* Ge<sub>0.14</sub>As<sub>0.08</sub>Se<sub>0.78</sub> glass: r2SCAN+rVV10 (remark: a learned potential made the glass; this method failed its lab check; its conductivities tend to be low) AF thermal conductivity at 300 K 0.129 W/m-K, thermal diffusivity α at 300 K 0.102 mm²/s
* Hf<sub>0.75</sub>Al<sub>0.25</sub>O<sub>1.875</sub> glass: r2SCAN+rVV10 (remark: a learned potential made the glass; this method failed its lab check; its conductivities tend to be low) AF thermal conductivity at 300 K 0.829 W/m-K, thermal diffusivity α at 300 K 0.330 mm²/s
* Ge<sub>0.24</sub>Se<sub>0.76</sub> glass: r2SCAN+rVV10 (remark: a learned potential made the glass; this method failed its lab check; its conductivities tend to be low) AF thermal conductivity at 300 K 0.138 W/m-K, thermal diffusivity α at 300 K 0.110 mm²/s
* Sb<sub>0.27</sub>Se<sub>0.73</sub> glass: r2SCAN+rVV10 (remark: a learned potential made the glass; this method failed its lab check; its conductivities tend to be low) AF thermal conductivity at 300 K 0.153 W/m-K, thermal diffusivity α at 300 K 0.117 mm²/s
* Ge<sub>0.44</sub>As<sub>0.2</sub>Te<sub>0.36</sub> glass: r2SCAN+rVV10 (remark: a learned potential made the glass; this method failed its lab check; its conductivities tend to be low) AF thermal conductivity at 300 K 0.171 W/m-K, thermal diffusivity α at 300 K 0.125 mm²/s
* amorphous In68Mg18Al14 oxide: r2SCAN+rVV10 (remark: a learned potential made the glass; this method failed its lab check; its conductivities tend to be low) AF thermal conductivity at 300 K 0.787 W/m-K, thermal diffusivity α at 300 K 0.316 mm²/s
* amorphous H42C23N18Si17 at 2.080 g/cm³: r2SCAN+rVV10 (remark: a learned potential made the glass; this method failed its lab check; its conductivities tend to be low) AF thermal conductivity at 300 K 0.852 W/m-K, thermal diffusivity α at 300 K 0.426 mm²/s
* Ge<sub>0.34</sub>As<sub>0.32</sub>Te<sub>0.34</sub> glass: r2SCAN+rVV10 (remark: a learned potential made the glass; this method failed its lab check; its conductivities tend to be low) AF thermal conductivity at 300 K 0.156 W/m-K, thermal diffusivity α at 300 K 0.116 mm²/s